Simulation summary

When the reaction [C2H3O2]* + Hf(NMe2)4 → NMe2* + [C2H3O2]Hf(NMe2)3 (Hf(NMe2)4 = tetrakis(dimethylamido)hafnium) at a full inhibitor layer of acetic acid (bound by AcOH + NH2* → C2H3O2* + NH3; 4.3 per nm²), less one molecule per cell, on amorphous Si3N4 with 4.3 NH2 and 4.3 NH per nm² (1.16 nm² cell) is calculated with ωB97M-V//r2SCAN+rVV10 (remark: not checked against measurements; its edge-sharing tetrahedra may be unusually reactive; one patch of a glass that a learned potential made; the slab has a lower form), the energy of the adsorbed products relative to the separated reactants is -1.91 eV.
We ran RPBE on rescaled rev-vdW-DF2 geometries on N substituting for one Al atom at a depth of 4.2 Å in Al/Ni-terminated NiAl(110) (N relaxes off the site) (remark: the same calculation in rev-vdW-DF2 missed its lab check on pure metals) and found that its E_subst for N replacing Al, with μ(N) = E(NH3, gas) − (3/2)E(H2, gas) and μ(Al) = E(solid Al) per atom is 4.58 eV.
When (O2)_i in low-density a-InGaZnO4 (ρ = 5.24 g cm⁻³) (at a site beside a void where it rests at charge 0 as a triplet O2 molecule, with O bonded to no metal, and O bonded to no metal, Fermi level at the conduction band minimum, against O2 gas) is calculated with HSE06 (relaxed in HSE06) (remark: a learned potential made the glass; not checked against measurements, and a related check on crystals missed; without dispersion; one site in one model), the E_form, charge state 0 is 0.05 eV.
We ran ωB97M-V/SMD//B3LYP-D4 with no outer waters on [Fe(C4H5NO2)(OH)(H2O)4]2+ (solvent: water) (octahedral, sextet, ligand bound by 1 carbonyl O, protonated at amide N; ligand, in any protonation state: succinimidate) and found that its Wiberg bond order from Fe to the ligand's carbonyl O is 0.24, its Fe–OH Wiberg bond index is 0.67, its minimum iron–water Wiberg bond index is 0.17 and its maximum Fe–OH₂ Wiberg bond index is 0.22.